Compound  System  Theory  Remark  Result
aqueous reaction SiF3-N(SiH3)2 + HF + CH3COOH (Si–N cleavage, silicon nitride cluster model)  3 further explicit waters, etchant at 1 mol/L, its parts already together, associative path  ωB97M-V/C-PCM//B3LYP-D4  this method missed its lab check; another of the molecules may react from a side branch more easily; ωB97M-V's Si-N barriers are far below those from measured etch rates  overall free-energy barrier ΔG‡ (25 °C, largest climb from the reactants or any earlier minimum) 40.1 kJ mol⁻¹
Si–C bond-breaking reaction of SiF3-CH2Si(OH)3 (a cluster modeling SiC or SiCO) with F⁻ in water  3 further explicit waters, etchant at 1 mol/L, an alternative to the lowest path found, associative path  LC-ωPBE-D3(BJ)/SMD//B3LYP-D4  this method missed its lab check; the vibrations don't confirm a saddle  overall free-energy barrier ΔG‡ (25 °C, largest climb from the reactants or any earlier minimum) 124.9 kJ mol⁻¹
Si–N scission by HF(aq) at SiF2-NH in cyclo-SiF2NH(SiH2NH) (Si3N4 cluster model)  3 further explicit waters, etchant at 1 mol/L, associative path  ωB97M-V/SMD//B3LYP-D4  this method missed its lab check; ωB97M-V's Si-N barriers are far below those from measured etch rates  overall free-energy barrier ΔG‡ (25 °C, largest climb from the reactants or any earlier minimum) 32.4 kJ mol⁻¹; log10 of the pseudo-first-order Eyring rate constant per bond in s⁻¹ at 25 °C and 1 mol/L etchant 7.1; log_10 of the per-bond second-order Eyring rate constant (M⁻¹ s⁻¹) at 25 °C in the dilute limit 7.1
In–O bond rupture upon HF2⁻ attack on the In-silicate model compound In(OH)2(H2O)-OSi(OH)3 in aqueous media  3 further explicit waters, etchant at 1 mol/L, an alternative to the lowest path found, a path on which the metal first binds the new group  r2SCAN-D4/SMD//B3LYP-D4  this method missed its lab check; the metal has fewer neighbors than in many solids, so may react far more easily than its film; the metal may hold too few waters; ωB97M-V's barriers on metals are below measured ones; forms with a further bridge, which can be much lower, were left out  overall free-energy barrier ΔG‡ (25 °C, largest climb from the reactants or any earlier minimum) 33.1 kJ mol⁻¹
the aqueous oxidation of the Si-Si bond of Si(OH)2-Si on an edge of a ten-atom cage cut from silicon and capped with H, as on a (100) face (a cluster model of silicon) by H2O2 with F⁻  3 further explicit waters, etchant at 1 mol/L, its parts already together, an alternative to the lowest path found, multistep oxidation  r2SCAN-D4/SMD//B3LYP-D4  this method missed its lab check  overall free-energy barrier ΔG‡ (25 °C, largest climb from the reactants or any earlier minimum) 52.4 kJ mol⁻¹
oxidative attack of aqueous H2O2, accompanied by the H3O⁺ ion, on the In–As bond of the In(OH)2(H2O)-AsH2 cluster representing InAs  3 further explicit waters, etchant at 1 mol/L, its parts already together, an alternative to the lowest path found, multistep oxidation  LC-ωPBE-D3(BJ)/SMD//B3LYP-D4  this method missed its lab check; the vibrations don't confirm a saddle; the metal has fewer neighbors than in many solids, so may react far more easily than its film; the metal may hold too few waters; ωB97M-V's barriers on metals are below measured ones  overall free-energy barrier ΔG‡ (25 °C, largest climb from the reactants or any earlier minimum) 124.2 kJ mol⁻¹
aqueous cleavage of the Si-C bond of SiF3-C≡CH (a cluster model of a low-k film, as made or after a plasma) by water  3 further explicit waters, in pure water, associative path  LC-ωPBE-D3(BJ)/SMD//B3LYP-D4  this method missed its lab check  overall free-energy barrier ΔG‡ (25 °C, largest climb from the reactants or any earlier minimum) 84.1 kJ mol⁻¹; log₁₀(k_TST/s⁻¹) per bond (pure H₂O, 25 °C) -1.9
hydrolysis of the Si–Si bond in the SiGe cluster model SiF3-Si(SiH3)(GeH3)2 in aqueous solution  3 further explicit waters, in pure water, an alternative to the lowest path found, associative path  ωB97M-V/SMD//B3LYP-D4  this method missed its lab check  overall free-energy barrier ΔG‡ (25 °C, largest climb from the reactants or any earlier minimum) 75.8 kJ mol⁻¹
breaking of the silicon-silicon bond in Si(SiH3)(OH)2-SiH3 (a molecular model of silicon) by the F⁻ ion in water  no further explicit waters, etchant at 1 mol/L, associative path  LC-ωPBE-D3(BJ)/SMD//B3LYP-D4  this method missed its lab check; with so few waters the barrier may be far off  overall free-energy barrier ΔG‡ (25 °C, largest climb from the reactants or any earlier minimum) 21.8 kJ mol⁻¹; log10 of the pseudo-first-order Eyring rate constant per bond in s⁻¹ at 25 °C and 1 mol/L etchant 9.0
the aqueous oxidation of the Si-Si bond of SiF3-Si(SiH3)(GeH3)2 (a cluster model of SiGe) by HO2⁻  3 further explicit waters, etchant at 1 mol/L, multistep oxidation  PBE0-D3(BJ)/SMD//B3LYP-D4  this method missed its lab check  overall free-energy barrier ΔG‡ (25 °C, largest climb from the reactants or any earlier minimum) 30.0 kJ mol⁻¹; log10 of the pseudo-first-order Eyring rate constant per bond in s⁻¹ at 25 °C and 1 mol/L etchant 7.5
Ti–O bond cleavage by F⁻ in the titanium silicate cluster model Ti(OSiH3)2(OH)-OSiH3 in aqueous solution  3 further explicit waters, etchant at 1 mol/L, a path on which the metal first binds the new group  PBE0-D3(BJ)/SMD//B3LYP-D4  this method missed its lab check; the metal has fewer neighbors than in many solids, so may react far more easily than its film; the metal may hold too few waters; ωB97M-V's barriers on metals are below measured ones; forms with a further bridge, which can be much lower, were left out  overall free-energy barrier ΔG‡ (25 °C, largest climb from the reactants or any earlier minimum) 32.1 kJ mol⁻¹; log10 of the pseudo-first-order Eyring rate constant per bond in s⁻¹ at 25 °C and 1 mol/L etchant 7.2
aqueous-phase scission of the silicon–oxygen bond in Si(OH)2F-OSiH3 (a molecular model for SiO2) by the HF2⁻ ion  1 further explicit water, etchant at 1 mol/L, associative path  r2SCAN-D4/SMD//B3LYP-D4  this method missed its lab check; with so few waters the barrier may be far off  overall free-energy barrier ΔG‡ (25 °C, largest climb from the reactants or any earlier minimum) 29.6 kJ mol⁻¹; log10 of the pseudo-first-order Eyring rate constant per bond in s⁻¹ at 25 °C and 1 mol/L etchant 7.6
water attack facilitated by H3PO4(aq) on the SiN_x model cluster Si(NH2)3-N(SiH3)2 with rupture of the Si–N bond  3 further explicit waters, etchant at 1 mol/L, an alternative to the lowest path found, associative path  ωB97M-V/C-PCM//B3LYP-D4  this method missed its lab check; ωB97M-V's Si-N barriers are far below those from measured etch rates  overall free-energy barrier ΔG‡ (25 °C, largest climb from the reactants or any earlier minimum) 80.0 kJ mol⁻¹
the aqueous cleavage of the Sn-O bond of Sn(OH)2F-OSn(OH)3 (a cluster model of SnO2) by HF2⁻  3 further explicit waters, etchant at 1 mol/L, an alternative to the lowest path found, a path on which the metal first binds the new group  ωB97M-V/C-PCM//B3LYP-D4  this method missed its lab check; the metal has fewer neighbors than in many solids, so may react far more easily than its film; the metal may hold too few waters; ωB97M-V's barriers on metals are below measured ones; forms with a further bridge, which can be much lower, were left out  overall free-energy barrier ΔG‡ (25 °C, largest climb from the reactants or any earlier minimum) 79.7 kJ mol⁻¹
the aqueous oxidation of the Si-As bond of SiH2(OH)-AsH2 (a cluster model of arsenic-doped silicon) by H2O2 with NH3  3 further explicit waters, etchant at 1 mol/L, its parts already together, multistep oxidation  LC-ωPBE-D3(BJ)/SMD//B3LYP-D4  this method missed its lab check  overall free-energy barrier ΔG‡ (25 °C, largest climb from the reactants or any earlier minimum) 76.1 kJ mol⁻¹; per-bond log10 TST rate (rate in s⁻¹) for 1 M preassociated etchant at T = 25 °C -0.5
breaking of the In–O bond in the In2O3 model compound In(OH)2(H2O)-OIn(OH)2(H2O) by ethanoic acid under aqueous conditions  3 further explicit waters, etchant at 1 mol/L, a path on which the metal first binds the new group  PBE0-D3(BJ)/SMD//B3LYP-D4  this method missed its lab check; the metal has fewer neighbors than in many solids, so may react far more easily than its film; the metal may hold too few waters; ωB97M-V's barriers on metals are below measured ones; forms with a further bridge, which can be much lower, were left out  overall free-energy barrier ΔG‡ (25 °C, largest climb from the reactants or any earlier minimum) 35.8 kJ mol⁻¹; log10 of the pseudo-first-order Eyring rate constant per bond in s⁻¹ at 25 °C and 1 mol/L etchant 6.5